According to HSE06, KTcO3 [P21/m] (remark: doubtful: it includes the strain energy of another functional's geometry) has a ΔHf of -1.66 eV/atom.
According to LDA, a (110)-oriented surface of Ti8Ir2Ga [C2/m, monoclinic] (8.2 Å film) (remark: doubtful: it includes the strain energy of another functional's geometry) has a γ_surf of 2.45 J/m².
According to vdW-DF3-opt2, a (001)-oriented surface of Ni3In4 [C2/m, monoclinic] (14.7 Å film) has a work function Φ of 4.42 eV.
According to PET-OMat-S (machine-learned potential), the neutral point defect C_i in Mn7P4 [P-6m2, hexagonal] (33-atom cell, P-rich) has an E_form of 1.91 eV.
At the PBEsol level, UOS [P4/nmm] shows a magnetization M of 0.64 Bohr magnetons per atom.
At the HISS level, the point defect Lu_Sn in α-tin [Fd-3m, cubic] (6.25% Lu) shows an electronic density of states near the Fermi level (within about 0.4 eV) of 0.308 states/eV per atom.
At the r2SCAN level, a (100)-oriented surface of Nb2Rh [I4/mcm, tetragonal] (6.2 Å film) shows an electronic density of states near the Fermi level (within about 0.2 eV) of 1.262 states/eV per atom.
According to PBEsol, a neutral Ga vacancy (site 3 of 3) in Ga3AlN3P [Pm] (32-atom cell, from the pure elements) has an E_form of 1.75 eV.
At the PBEsol level, TiSiC2 [P3m1, trigonal] shows a Debye temperature from elastic constants of 682.9 K.
At the r²SCAN+rVV10 level, ScInSnF6 [P3, trigonal] (remark: doubtful; without LO-TO splitting) shows a highest-frequency Γ mode without LO–TO splitting of 517 cm^-1.
At the HSE06 level, a (11-20)-oriented surface of SrCuAs [P6_3/mmc, hexagonal] (8.4 Å film) shows a calculated smallest direct gap of 1.143 eV.
According to PET-OMat-S (machine-learned potential), the neutral point defect Ge_i in La6GeAs3S2 [P-1, triclinic] (36-atom cell, from the pure elements) has an E_form of 1.41 eV.
According to r2SCAN, the neutral point defect V_In in TlSe-type InGaSe2 [I4/mcm, tetragonal] (32-atom cell) (remark: doubtful: a reported test of magnetic order or of stability may not show what is said of it) has an electronic density of states near the Fermi level (within about 0.4 eV) of 0.230 states/eV per atom.
At the PBEsol level, a (10-10)-oriented surface of MnCo [P-3m1, trigonal] (8.5 Å film) (remark: doubtful) shows a ⟨dNN⟩ of 2.384 angstrom, a slab thickness d between the centres of the outermost atoms of 6.983 angstrom and a smallest interatomic separation of 2.375 angstrom.
According to HISS, a (101)-oriented surface of Cu2CoBr4 [I-42m, tetragonal] (9.9 Å film) has an E_vac − E_VBM of 7.14 eV.
At the PBEsol level, Zr2Ti3Si4 [P21/c] shows an electronic density of states near the Fermi level (within about 0.4 eV) of 0.614 states/eV per atom.
At the r2SCAN level, TiNbMoZn [P4mm, tetragonal] shows a cell length a of 3.261 angstrom, a c lattice constant of 6.025 angstrom, a density ρ of 7.827 g/cc, a ⟨dNN⟩ of 2.735 angstrom and a smallest interatomic separation of 2.727 angstrom.
At the PET-OMat-S (machine-learned potential) level, a (10-10)-oriented surface of Sc4Rh2CoPd [R-3m, rhombohedral] (5.2 Å film) shows a γ_surf of 1.47 J/m².
At the SevenNet-0 (machine-learned potential) level, ScTi2Co3 [P4/mmm, tetragonal] shows a ΔHf of -0.46 eV/atom.
At the HISS level, a (11-20)-oriented surface of Hf3ZrC2N2 [R3m, rhombohedral] (6.5 Å film) (remark: doubtful: it includes the strain energy of another functional's geometry) shows a γ_surf of 3.60 J/m².
At the HSE06 level, a (110)-cut slab of KNa2P (about 8 Å thick (on the ordered crystal's own axes), with Ag for the outermost Na) shows a calculated band-gap energy of 0.00 eV.
According to PBEsol, Hf substituting for U in UTl3 [Pm-3m] (1 in 8) has an electronic density of states near the Fermi level (within about 0.4 eV) of 1.563 states/eV per atom, a spin polarisation near the Fermi level of 6.15 %, a net spin magnetization integrated over the cell of 3.458 Bohr magnetons and a largest atomic spin magnetic moment of 2.574 Bohr magnetons.
At the r²SCAN+SOC level, Al substituting for Zn (6-fold site) in CaZn2 [P63/mmc] (1 in 24) shows an electronic density of states near the Fermi level (within about 0.4 eV) of 0.411 states/eV per atom.
According to HSE06, a (001)-oriented surface of Cu4MnTe4 [I-42m, tetragonal] (11.8 Å film) has a calculated band-gap energy of 0.00 eV.
According to r2SCAN, the point defect Lu_Hf (next to 4 S and 2 Se) in Hf3TiS7Se [Cm, monoclinic] (1 in 9) has a calculated largest spacing between adjacent energy levels near the Fermi level of 0.685 eV and a calculated electronic gap between occupied and empty levels of 0.000 eV.
At the PBEsol level, Hf4AuSiC2 [Amm2, orthorhombic] shows a mean atomic volume of 15.6 A^3/atom.
According to PET-OMat-S+D3(BJ) (machine-learned potential), a (110)-oriented surface of BeZnS2 [I-42d, tetragonal] (3.6 Å film) has a γ_surf of 0.66 J/m².
At the r2SCAN level, CoNi2B [P1, triclinic] (remark: doubtful: the cells may differ in a second way, such as a distortion that only some of them made, so their differences needn't come from the stated change) shows a ΔE_mix vs. I-42m Ni3B and I-42m Co3B of 22.95 meV atom⁻¹.
At the MS1 level, La2Cu2O5 [P42/m] shows an electronic density of states near the Fermi level (within about 0.4 eV) of 0.354 states/eV per atom.
At the HSE06 level, the point defect Au_Mg (13-fold site) in Mg3RhAg2 [P4/mmm, tetragonal] (1 in 12) shows a substitutional energy of 0.88 eV.
At the PBEsol level, Rh3ReAs4 [Pm, monoclinic] shows a cell length a of 5.656 angstrom, a unit cell dimension b of 3.501 angstrom, a c lattice constant of 6.209 angstrom, a density ρ of 10.73 g/cc, a ⟨dNN⟩ of 2.444 angstrom and an average distance from Re to its 10 nearest neighbors of 2.704 angstrom.
At the r²SCAN+SOC level, the neutral point defect V_Mo (site 1 of 3) in Ta3Mo3C4 [P4mm, tetragonal] (40-atom cell) shows an electronic density of states near the Fermi level (within about 0.4 eV) of 0.478 states/eV per atom.